Calculated properties

dissociation of adsorbed cyclo[CH2CH2CH2CHCH] into cyclo[CH2CH2CHCHCH]* and H* on Ir(111) | harmonic transition-state theory on RPBE//rev-vdW-DF2 | log10 of the forward rate constant in s⁻¹ (200 °C) 8.1 | log10 of the forward rate constant in s⁻¹ (300 °C) 9.1 | log10 of the forward rate constant in s⁻¹ (400 °C) 9.8 | log10 of the backward rate constant in s⁻¹ (300 °C, per site at unit coverages) 7.0 | log10 of the reaction probability per collision from the gas (300 °C) -7.7
reaction Mo((CH3)3CN)2* → Mo((CH3)3CN)* + (CH3)3CN* on Si-terminated tetragonal MoSi2(112) | harmonic transition-state theory on RPBE//rev-vdW-DF2 (remark: the saddle has no imaginary mode on a rigid slab; a much lower path may exist) | log10 of the forward rate constant in s⁻¹ (200 °C) -2.4 | log10 of the forward rate constant in s⁻¹ (300 °C) 0.2 | log10 of the forward rate constant in s⁻¹ (400 °C) 2.0 | log10 of the backward rate constant in s⁻¹ (300 °C, per site at unit coverages) -3.3
the reaction NH3* → NH2* + H* on Mo(110) precovered with 1.8 CH2CHCH2 per nm², 1.12 nm² cell | harmonic transition-state theory on rev-vdW-DF2 (remark: this method missed its lab check on clean surfaces' barriers) | log10 of the forward rate constant in s⁻¹ (200 °C) 6.9 | log10 of the forward rate constant in s⁻¹ (300 °C) 7.9 | log10 of the forward rate constant in s⁻¹ (400 °C) 8.5 | log10 of the backward rate constant in s⁻¹ (300 °C, per site at unit coverages) -1.1
reaction Al(N(CH3)2)3* → Al(N(CH3)2)2* + N(CH3)2* on Al/Rh-terminated RhAl(110) precovered with 12.4 F per nm², 1.77 nm² cell | harmonic transition-state theory on rev-vdW-DF2 (remark: this method missed its lab check on clean surfaces' barriers; the surface itself rearranges; the layer rearranges into a higher form than its reference, and a lower one may exist; an adsorbed state may be short-lived; the layer has a lower arrangement that the search missed; the layer rearranges into a lower form than its reference; may include a further rebuilding of the surface; may be too fast, as any rise to the separated fragments isn't counted) | log10 of the forward rate constant in s⁻¹ (200 °C) 10.2 | log10 of the forward rate constant in s⁻¹ (300 °C) 10.6 | log10 of the forward rate constant in s⁻¹ (400 °C) 10.9
dissociation step *Ru(C2H4)F4 → *RuF4 + *C2H4 on the (0001) facet of Ru | harmonic transition-state theory on r2SCAN+rVV10//rev-vdW-DF2 (remark: the same calculation in rev-vdW-DF2 missed its lab check on barriers) | log10 of the forward rate constant in s⁻¹ (200 °C) 6.2 | log10 of the forward rate constant in s⁻¹ (300 °C) 7.3 | log10 of the forward rate constant in s⁻¹ (400 °C) 8.1 | log10 of the backward rate constant in s⁻¹ (300 °C, per site at unit coverages) 4.1
dissociation step *CH3CH(C)NCHCNCCH → *CH3CH(C)NCHCNC + *CH on the (111) facet of Ni | harmonic transition-state theory on optB88-vdW//rev-vdW-DF2 (remark: the same calculation in rev-vdW-DF2 missed its lab check on barriers; the saddle has no imaginary mode on a rigid slab; the surface itself rearranges) | log10 of the forward rate constant in s⁻¹ (200 °C) 3.7 | log10 of the forward rate constant in s⁻¹ (300 °C) 5.2 | log10 of the forward rate constant in s⁻¹ (400 °C) 6.3 | log10 of the backward rate constant in s⁻¹ (300 °C, per site at unit coverages) 3.3
the reaction AlCl2F* → AlClF* + Cl* on Al/Ir-terminated IrAl(110) | harmonic transition-state theory on r2SCAN+rVV10//rev-vdW-DF2 (remark: the same calculation in rev-vdW-DF2 missed its lab check on barriers) | log10 of the forward rate constant in s⁻¹ (200 °C) 9.0 | log10 of the forward rate constant in s⁻¹ (300 °C) 9.6 | log10 of the forward rate constant in s⁻¹ (400 °C) 10.1 | log10 of the backward rate constant in s⁻¹ (300 °C, per site at unit coverages) 9.6 | log10 of the reaction probability per collision from the gas (300 °C) 0.0
dissociation step *CH2OH → *CH2 + *OH on the (110) facet of W | harmonic transition-state theory on RPBE//rev-vdW-DF2 | log10 of the forward rate constant in s⁻¹ (200 °C) 11.6 | log10 of the forward rate constant in s⁻¹ (300 °C) 11.9 | log10 of the forward rate constant in s⁻¹ (400 °C) 12.1 | log10 of the backward rate constant in s⁻¹ (300 °C, per site at unit coverages) -2.2
hfac loss from SiOC(CF3)(CHC(CF3)(O))* to give Si* and hfac* on Rh(111), hfac: hexafluoroacetylacetonate | harmonic transition-state theory on r2SCAN+rVV10//rev-vdW-DF2 (remark: the same calculation in rev-vdW-DF2 missed its lab check on barriers; the slab's lower magnetic state isn't used) | log10 of the forward rate constant in s⁻¹ (200 °C) 4.7 | log10 of the forward rate constant in s⁻¹ (300 °C) 6.1 | log10 of the forward rate constant in s⁻¹ (400 °C) 7.1 | log10 of the backward rate constant in s⁻¹ (300 °C, per site at unit coverages) 8.4
surface dissociation step AlH2F* + * → AlH2* + F* on Al/Ni-terminated NiAl(110) | harmonic transition-state theory on optB88-vdW//rev-vdW-DF2 (remark: the same calculation in rev-vdW-DF2 missed its lab check on barriers) | log10 of the forward rate constant in s⁻¹ (200 °C) 5.0 | log10 of the forward rate constant in s⁻¹ (300 °C) 6.5 | log10 of the forward rate constant in s⁻¹ (400 °C) 7.5 | log10 of the backward rate constant in s⁻¹ (300 °C, per site at unit coverages) 12.4 | log10 of the reaction probability per collision from the gas (300 °C) 0.0
surface reaction NH3* + F* ⟶ NH2* + HF* on the Co(0001) slab | harmonic transition-state theory on rev-vdW-DF2 (remark: this method missed its lab check on barriers) | log10 of the forward rate constant in s⁻¹ (200 °C, per site at unit coverages) 4.9 | log10 of the forward rate constant in s⁻¹ (300 °C, per site at unit coverages) 6.2 | log10 of the forward rate constant in s⁻¹ (400 °C, per site at unit coverages) 7.1 | log10 of the backward rate constant in s⁻¹ (300 °C, per site at unit coverages) 11.3
surface dissociation step CH2CHC* + * → CHCHC* + H* on Ni/Si-terminated NiSi(111) | harmonic transition-state theory on rev-vdW-DF2 (remark: this method missed its lab check on barriers) | log10 of the forward rate constant in s⁻¹ (200 °C) 3.5 | log10 of the forward rate constant in s⁻¹ (300 °C) 5.2 | log10 of the forward rate constant in s⁻¹ (400 °C) 6.5 | log10 of the backward rate constant in s⁻¹ (300 °C, per site at unit coverages) 2.5
CH2CHC(ads) → CH2(ads) + CHC(ads) on mixed-terminated (Co/Si) CoSi(100) | harmonic transition-state theory on rev-vdW-DF2 (remark: this method missed its lab check on barriers) | log10 of the forward rate constant in s⁻¹ (200 °C) -2.0 | log10 of the forward rate constant in s⁻¹ (300 °C) 0.6 | log10 of the forward rate constant in s⁻¹ (400 °C) 2.5 | log10 of the backward rate constant in s⁻¹ (300 °C, per site at unit coverages) 7.0
surface reaction CCCCC(ads) → CCCC(ads) + C(ads) on Si-terminated IrSi(011) (lattice constants b < a < c) | harmonic transition-state theory on rev-vdW-DF2 (remark: this method missed its lab check on barriers) | log10 of the forward rate constant in s⁻¹ (200 °C) -1.6 | log10 of the forward rate constant in s⁻¹ (300 °C) 1.1 | log10 of the forward rate constant in s⁻¹ (400 °C) 2.9 | log10 of the backward rate constant in s⁻¹ (300 °C, per site at unit coverages) 8.5
reaction cyclo[CCHCHCHCHCH]* → cyclo[CCCHCHCHCH]* + H* on Si-terminated TiSi(210) (axes b < c < a) | harmonic transition-state theory on optB88-vdW//rev-vdW-DF2 (remark: the same calculation in rev-vdW-DF2 missed its lab check on barriers) | log10 of the forward rate constant in s⁻¹ (200 °C) 4.0 | log10 of the forward rate constant in s⁻¹ (300 °C) 5.6 | log10 of the forward rate constant in s⁻¹ (400 °C) 6.7 | log10 of the backward rate constant in s⁻¹ (300 °C, per site at unit coverages) 8.3
reaction Mo(N(CH3)2)2(NH)* + H* → Mo(N(CH3)2)(NH)* + HN(CH3)2* on Mo/N-terminated β-Mo2N(001) | harmonic transition-state theory on rev-vdW-DF2 (remark: this method missed its lab check on barriers; the saddle is only one stage's, and another may be higher; DFT didn't follow the whole path) | log10 of the forward rate constant in s⁻¹ (200 °C, per site at unit coverages) -5.4 | log10 of the forward rate constant in s⁻¹ (300 °C, per site at unit coverages) -1.9 | log10 of the forward rate constant in s⁻¹ (400 °C, per site at unit coverages) 0.5 | log10 of the backward rate constant in s⁻¹ (300 °C, per site at unit coverages) -0.6